Task: estimate the r²SCAN+rVV10 result for amorphous Nb92Bi8 oxide (remark: a learned potential made the glass).
Answer: mean coordination of the cations 5.556, mean bond length 1.981 Å and formation energy -2.752 eV/atom

Q: What does r²SCAN+rVV10 give for melt-quenched amorphous Nb27.1La2O70.8 (remark: a learned potential made the glass)?
A: The mean coordination of the cations is 5.744, the mean bond length is 2.002 Å and the formation energy is -2.903 eV/atom.